DFT results

* V4AuAlSi2 [P-6m2]: HSE06 B_0 142 GPa
* Ni5CuP [P4/mmm]: SevenNet-l3i5 (machine-learned potential) B_0 183 GPa
* Fr3HI2 [P-3m1]: PBEsol B_0 9 GPa
* Pd2AgCu3 [I4/mmm, #139], I4/mmm ordered phase, 67% dissimilar pairs: PBEsol B_0 169 GPa
* PtNi3Al4 [Im-3m, #229]: HSE06 B_0 177 GPa
* Mg2GdLi [I4/mmm, #139]: HSE06 B_0 31 GPa
* Hf3PdSi3 [C2/m, #12]: MACE-MPA-0 (machine-learned potential) B_0 160 GPa
* CaBiS2Br [C2/m, #12]: MACE-MPA-0 (machine-learned potential) B_0 29 GPa
* SrIrNi [Imma]: HSE06 B_0 118 GPa
* TaPt2 [Immm, #71]: PET-OMat-S (machine-learned potential) B_0 246 GPa
* PbB2SnO6 [R-3, #148]: MACE-MPA-0 (machine-learned potential) B_0 109 GPa
* Al3S4 [Fd-3m]: PBEsol B_0 88 GPa
* SrCaV2O7 [C2]: HSE06 B_0 71 GPa
* ZrTaMo4 [Cmmm, #65]: PET-OMat-S (machine-learned potential) B_0 205 GPa
* Mg2CuInS4 [I-42m, #121]: PBEsol B_0 66 GPa
* rock-salt GaSb: r2SCAN B_0 64 GPa [observed: GaSb (F-43m): bulk modulus 57.92 GPa]